First-principles data

formula	symmetry	case	method	remark	result
HfTiZr$_{4}$Si$_{4}$	P4/m	under biaxial strain of +2% in the (001) plane	MGGAC	-	DOS near E$_{F}$ (about ±0.2 eV) 0.773 states/eV per atom
MoSiO$_{2}$	P3m1	-	r2SCAN meta-GGA	-	DOS near E$_{F}$ (about ±0.2 eV) 0.300 states/eV per atom; ⟨v$_{F}$⟩ 5.866 10⁵ m/s
Y$_{3}$Ru$_{2}$Pb	P4/mmm	-	HSE12s+SOC	-	DOS near E$_{F}$ (about ±0.2 eV) 0.471 states/eV per atom
Ga$_{4}$SbBi$_{3}$	P-43m	-	WC	-	DOS near E$_{F}$ (about ±0.2 eV) 0.080 states/eV per atom
Ta6IrRh	Pm-3	on the lattice of Mo6IrRh	MGGAC	-	DOS near E$_{F}$ (about ±0.2 eV) 0.400 states/eV per atom
ordered Mg$_{0.5}$Cd$_{0.5}$Ag	P4/mmm	-	DFT-LDA	-	DOS near E$_{F}$ (about ±0.2 eV) 0.255 states/eV per atom
CaRh$_{3}$Sn$_{2}$	P6/mmm	-	r2SCAN+SOC	doubtful	DOS near E$_{F}$ (about ±0.2 eV) 0.363 states/eV per atom
ZrWS$_{3}$Se	Pm	+4.5% uniaxial deformation along [001]	r2SCAN+rVV10	-	DOS near E$_{F}$ (about ±0.2 eV) 0.623 states/eV per atom; strain energy per atom 17.70 meV per atom; applied uniaxial stress (σ > 0 for tension) 5.925 GPa
MnPt6In	P4/mmm	+5.4% shear strain between [110] and [001]	r2SCAN meta-GGA	-	DOS near E$_{F}$ (about ±0.2 eV) 0.732 states/eV per atom; spin polarisation of the electronic states near the Fermi level 13.31 %; largest on-site spin moment 4.041 μB; strain energy per atom 12.58 meV per atom; tangential stress 4.763 GPa
VNi5Cu2	I4/mmm	+2.4% biaxial strain in the (001) plane	DFT-LDA	-	DOS near E$_{F}$ (about ±0.2 eV) 0.647 states/eV per atom
SrNiCoSn2	P4/nmm	+1% biaxial strain in the (001) plane, other dimensions held	DFT (PBEsol)	-	DOS near E$_{F}$ (about ±0.2 eV) 0.871 states/eV per atom; strain energy per atom 2.114 meV per atom; half-trace of the in-plane stress tensor (compression negative) 1.787 GPa
NbSnPtSe$_{6}$	R3	lattice parameters set to NbSnPtS$_{6}$ values	r2SCAN+rVV10	-	DOS near E$_{F}$ (about ±0.2 eV) 0.466 states/eV per atom
Ag$_{2}$Ge$_{3}$	P6$_{3}$/mmc	-	DFT (PBEsol)	doubtful	DOS near E$_{F}$ (about ±0.2 eV) 0.478 states/eV per atom
Cu$_{4}$LiAl	C2/m	+1% uniaxial deformation along [001]	HSE06 hybrid DFT	-	DOS near E$_{F}$ (about ±0.2 eV) 0.244 states/eV per atom
IrCo$_{8}$	I4/mmm	P = 12 GPa	DFT (PBEsol)	-	DOS near E$_{F}$ (about ±0.2 eV) 1.344 states/eV per atom; spin polarisation of the electronic states near the Fermi level -33.78 %; largest on-site spin moment 1.529 μB
Fe$_{6}$GaGe	P-6m2	-	SCAN	-	DOS near E$_{F}$ (about ±0.2 eV) 0.595 states/eV per atom; spin polarisation of the electronic states near the Fermi level -28.15 %; largest on-site spin moment 2.571 μB